Computed values

V7O9 (R3c) by r²SCAN+U => bulk modulus 180 GPa
BaMnO3 (P-6m2), (11-20) surface by r2SCAN meta-GGA => surface energy 1.10 J/m²
tantalum molybdenum oxide (TaMo₂O₆) (#33) by r²SCAN+U => largest atomic moment 1.67 μB, magnetisation 0.00 T, lead of parallel spins over the best other order -6 meV per magnetic atom
HgAuTe2 (C2/m) by r²SCAN+rVV10 => formation energy -0.08 eV per atom
TiMoO₄F₂ (#6) by a learned potential, on a structure that the potential relaxed and DFT didn't => volume by a learned potential, on a structure that it relaxed and DFT didn't 12.10 Å³ per atom, formation energy by a learned potential, on a structure that it relaxed and DFT didn't -2.658 eV per atom, energy above rivals by a learned potential, on a structure that it relaxed and DFT didn't 38 meV per atom
rubidium beryllium niobium oxide (RbBeNbO₄) (#33) by G0W0@r²SCAN, before the exciton => calculated band gap by G0W0, before the exciton 7.06 eV
SrLa intermetallic (#13) by r2SCAN meta-GGA => volume 46.4 Å³ per atom
SrCoO₂F (#129) by r²SCAN+U (remark: the magnetic order is undecided) => net magnetic moment 0.00 μB per atom
γ′-Ni₄N, (210) slab by r2SCAN meta-GGA => surface energy 1.93 J/m²
HfSi2N4 (Pnma) by r2SCAN meta-GGA => density 6.36 g/cm³, energy above competing phases 133 meV/atom, cohesive energy 6.33 eV/atom
Mg2VO4 (Imma) by r2SCAN meta-GGA => volume 10.4 Å³ per atom
Th₃Sb₃As (#161), (112̄0) slab by r²SCAN+rVV10 => surface energy 1.21 J/m²